DFT results

AuIn (Pnma, #62) (uniaxial strain ∥ [100]: +3.6%) was studied in PBEsol (remark: doubtful), where its strain energy per atom equals 3.392 meV/atom.
Within PET-MAD-S 1.6 (machine-learned potential), Cr2GaC MAX phase (P63/mmc) (-3% biaxial strain in the (0001) plane, other dimensions held) is found to have a strain energy per atom of 30.34 meV/atom and a mean biaxial stress (tension positive) of -15.73 GPa.
Within EAM (force field), C14 TaCo$_{2}$ (P6$_{3}$/mmc, #194) (+3.6% biaxial strain in (10$\bar{1}$0), no Poisson relaxation) is found to have a strain energy per atom of 41.47 meV/atom and a mean biaxial stress (tension positive) of 13.02 GPa.
VCrPt$_{6}$ (P4/mmm, #123) (+1.5% isotropic strain within the (001) plane) was studied in r²SCAN (remark: doubtful), where its strain energy per atom equals 7.000 meV/atom.
triuranium octaoxide (U$_{3}$O$_{8}$) (Cmmm, #65) (+0.75% isotropic strain within the (010) plane) was studied in CHGNet 0.3.0 (machine-learned potential), where its strain energy per atom equals 1.388 meV/atom and its mean biaxial stress (tension positive) equals 1.824 GPa.
LiYbAg$_{2}$Sb$_{2}$ (P$\bar{3}$m1, #164) (+1.5% isotropic strain within the (0001) plane) was studied in PBEsol, where its strain energy per atom equals 3.492 meV/atom and its mean biaxial stress (tension positive) equals 1.699 GPa.
Within PET-OMat-S (machine-learned potential), Cu$_{6}$Fe$_{2}$SnS$_{8}$ (P$\bar{4}$m2, #115) (+3% isotropic strain within the (001) plane) (remark: not the ground state) is found to have a strain energy per atom of 9.220 meV/atom and a mean biaxial stress (tension positive) of 2.809 GPa.
3C-aluminum nitride (shear strain of +4.5% between the [110] and [001] directions) was studied in r2SCAN+D3(BJ), where its strain energy per atom equals 12.94 meV/atom and its stress in shear equals 8.885 GPa.
Within PBEsol, Sn3SeTe2 (I4/mmm) (+0.5% uniaxial strain along [001]) is found to have a strain energy per atom of 0.296 meV/atom and a uniaxial stress (+ tensile, − compressive) of 0.653 GPa.
Sc$_{3}$CoPt$_{2}$ (P4/mmm, #123) (-1.5% isotropic strain within the (001) plane) was studied in CHGNet 0.3.0 (machine-learned potential) (remark: doubtful: it relaxed to a cell whose proportions differ from the given one's by over 8%), where its strain energy per atom equals 0.072 meV/atom and its mean biaxial stress (tension positive) equals -0.172 GPa.
Within rev-vdW-DF2, zinc indium selenide (ZnIn$_{2}$Se$_{4}$) (R3m, #160) (+3% isotropic strain within the (0001) plane) is found to have a strain energy per atom of 13.00 meV/atom and a mean biaxial stress (tension positive) of 2.524 GPa.
Within r²SCAN, cubic barium disilicide (+2.4% isotropic strain within the (001) plane) is found to have a strain energy per atom of 8.763 meV/atom and a mean biaxial stress (tension positive) of 2.290 GPa.